{"compound": "the reaction Rh(EtCp)(CO)2* → Rh(EtCp)(CO)* + CO* on Rh(111)", "method": "RPBE//rev-vdW-DF2", "remark": "it probably has a faster way to split", "reaction barrier measured from the adsorbed reactant [eV]": 0.10, "transition-state energy relative to the gas-phase reactant [eV]": -1.25}
{"compound": "CHNC(CH3)NCH(ads) → CHNC(CH3)NC(ads) + H(ads) on CoAl(110) with mixed Al/Co termination", "method": "RPBE//rev-vdW-DF2", "reaction barrier measured from the adsorbed reactant [eV]": 0.18}
{"compound": "CH3CH2CH2N(CH3)CH3(ads) → CH3CHCH2N(CH3)CH3(ads) + H(ads) on NiSi(111) with mixed Ni/Si termination", "method": "optB88-vdW//rev-vdW-DF2", "remark": "the same calculation in rev-vdW-DF2 missed its lab check", "reaction barrier measured from the adsorbed reactant [eV]": 1.35, "transition-state energy relative to the gas-phase reactant [eV]": -0.17}
{"compound": "the reaction cyclo[C(C(C)(CH))CHCHC(CH2)CHCH]* → cyclo[C(C(C)2)CHCHC(CH2)CHCH]* + H* on Ru(0001)", "method": "rev-vdW-DF2", "remark": "this method missed its lab check", "reaction barrier measured from the adsorbed reactant [eV]": 0.47}
{"compound": "the reaction SiH4* → SiH3* + H* on Si-terminated C54-TiSi2(111) precovered with 8.8 Si per nm²", "system": "1.36 nm² cell", "method": "r²SCAN+rVV10//rev-vdW-DF2", "remark": "the same calculation in rev-vdW-DF2 missed its lab check on clean surfaces' barriers", "reaction barrier measured from the adsorbed reactant [eV]": 0.91, "reverse activation barrier from the separately adsorbed products [eV]": 1.65, "transition-state energy relative to the gas-phase reactant [eV]": 0.70}
{"compound": "Mo(111)-mediated dissociation MoO((CH3)3CN)_ad → Mo((CH3)3CN)_ad + O_ad", "method": "RPBE//rev-vdW-DF2", "reaction barrier measured from the adsorbed reactant [eV]": 0.93}
{"compound": "the reaction SiCl3CH3* → SiCl2CH3* + Cl* on Si-terminated CoSi2(111)", "method": "optB88-vdW//rev-vdW-DF2", "remark": "the same calculation in rev-vdW-DF2 missed its lab check", "reaction barrier measured from the adsorbed reactant [eV]": 1.10, "transition-state energy relative to the gas-phase reactant [eV]": 0.58}
{"compound": "cleavage of hydrogen from surface-bound C2H2, with CHC and H both staying adsorbed, on Mo3Si(110) terminated by silicon", "method": "r²SCAN+rVV10//rev-vdW-DF2", "remark": "the same calculation in rev-vdW-DF2 missed its lab check", "reaction barrier measured from the adsorbed reactant [eV]": 0.88, "transition-state energy relative to the gas-phase reactant [eV]": -1.54}
{"compound": "reaction Ir(acac)3* → Ir(CH3C(O)CC(CH3)O)(acac)2* + H* on Ir(111) precovered with 5.0 O per nm²", "system": "1.61 nm² cell, acac: acetylacetonate", "method": "RPBE//rev-vdW-DF2", "remark": "the reactant is unbound in this method, so this means little", "reaction barrier measured from the adsorbed reactant [eV]": 0.99}
{"compound": "the reaction COOH* → COH* + O* on Cu(111)", "method": "optB88-vdW//rev-vdW-DF2", "remark": "the same calculation in rev-vdW-DF2 missed its lab check; probably too high; only an estimate, as no saddle converged", "reaction barrier measured from the adsorbed reactant [eV]": 2.20}
{"compound": "CH3C(CH2)CH2(ads) → CH3C(CH)CH2(ads) + H(ads) on IrAl(110) with mixed Al/Ir termination", "method": "optB88-vdW//rev-vdW-DF2", "remark": "the same calculation in rev-vdW-DF2 missed its lab check", "reaction barrier measured from the adsorbed reactant [eV]": 0.76}
{"compound": "the reaction SiI3OC(CH3)(CHC(CH3)(O))* → SiI2OC(CH3)(CHC(CH3)(O))* + I* on Ru/Si-terminated CsCl-type RuSi(110)", "method": "rev-vdW-DF2", "remark": "this method missed its lab check; a lower, chelated state may have been missed; it probably has a faster way to split", "reaction barrier measured from the adsorbed reactant [eV]": 0.13}